* ordered Hf₀.₇₅Zr₀.₂₅N in Cmmm, orthorhombic: MACE-MPA-0 (machine-learned potential) bulk modulus K 272 GPa
* La₃TiAl₂O₉ in Cmmm, orthorhombic: MACE-MPA-0 (machine-learned potential) bulk modulus K 196 GPa
* Cd2ZnTe3 in I-4m2: Stillinger-Weber (force field) bulk modulus K 46 GPa
* Ti₂N₂O in Cmc2₁, orthorhombic: MACE-MPA-0 (machine-learned potential) bulk modulus K 69 GPa
* ZrSSe in P3m1, trigonal: r²SCAN+D3(BJ) bulk modulus K 36 GPa
* Zn₅S₂Se₂Te in R3m, rhombohedral: PET-MAD-S 1.6 (machine-learned potential) bulk modulus K 62 GPa
* Na₄RuPtSb₄ in C2/m, monoclinic: MACE-MPA-0 (machine-learned potential) bulk modulus K 30 GPa
* Ta₃WC₄ in Pm3̄m, cubic: r²SCAN+D3(BJ)+SOC bulk modulus K 357 GPa
* Na₂Co₃P₂Cl₂ in C2/c, monoclinic: PET-OMat-S (machine-learned potential) bulk modulus K 21 GPa
* stannite CZSiS: MACE-MPA-0 (machine-learned potential) bulk modulus K 78 GPa
* 1T-vanadous chloride in P3̄m1, trigonal: PBE+D3(BJ) (remark: not the ground state) bulk modulus K 28 GPa; vs measured: bulk modulus = 22.5 GPa
* HfSSe in P3m1, trigonal: optB88-vdW bulk modulus K 40 GPa
* Hf₃AlC in Pm3̄m, cubic: SevenNet-0 (machine-learned potential) bulk modulus K 130 GPa
* ordered ZnSe₀.₅Te₀.₅ in P3m1, trigonal: DFT (LDA) bulk modulus K 58 GPa
* cubic perovskite lead metastannate in Pm3̄m, cubic: MACE-MPA-0 (machine-learned potential) bulk modulus K 148 GPa
* Cd₄Hg₂SSe₅ in P3m1, trigonal: PBE+D3 bulk modulus K 49 GPa
* Pb₃Ge₂Te₅ in R3̄m, rhombohedral: PET-OMat-S (machine-learned potential) bulk modulus K 44 GPa
* TiInN₂ in P4/mmm, tetragonal: RPBE bulk modulus K 179 GPa
* Sc₂AlGaO₆ in R3, rhombohedral: PET-OMat-S (machine-learned potential) bulk modulus K 189 GPa
* fcc gold: r²SCAN+D3(BJ) bulk modulus K 167 GPa; vs measured: bulk modulus = 171 GPa
* HfCd₂ in Fd3̄m, cubic: DFT-r2SCAN bulk modulus K 103 GPa
* PdCoGeSi in Pm, monoclinic: SevenNet-0 (machine-learned potential) bulk modulus K 164 GPa
* wurtzite indium mononitride in P6₃mc, hexagonal: DFT-PBE bulk modulus K 122 GPa; vs measured: bulk modulus = 140 GPa (wurtzite, X-ray)
* ZrNiSn in P-62m: SevenNet-0 (machine-learned potential) bulk modulus K 124 GPa
* lead zirconate titanate 50/50 in P4mm, tetragonal: DFT-r2SCAN bulk modulus K 108 GPa; vs measured: PbZr0.5Ti0.5O3 (alloy): bulk modulus = 76 GPa (ceramic, sample possibly porous)
* scandium orthoaluminate in R3c, rhombohedral: DFT-PBEsol bulk modulus K 189 GPa; vs measured: ScAlO3 (GdFeO3-type perovskite, Pnma): bulk modulus = 218 GPa (isothermal, from high-pressure compression)
* HfWN₂ in P3̄m1, trigonal: PET-OMat-S (machine-learned potential) bulk modulus K 309 GPa
* Cu₂MgSiO₄ in P3̄m1, trigonal: MACE-MPA-0 (machine-learned potential) bulk modulus K 137 GPa
* CoCuAl₂ in P4/mmm, tetragonal: MACE-MPA-0 (machine-learned potential) bulk modulus K 161 GPa
* InBSb₂ in R3m, rhombohedral: PET-MAD-S 1.6 (machine-learned potential) bulk modulus K 53 GPa
* WNb in Cmmm, orthorhombic: DFT-r2SCAN bulk modulus K 244 GPa
* CaCd₅O₆ in P6̄2m, hexagonal: MACE-MPA-0 (machine-learned potential) bulk modulus K 97 GPa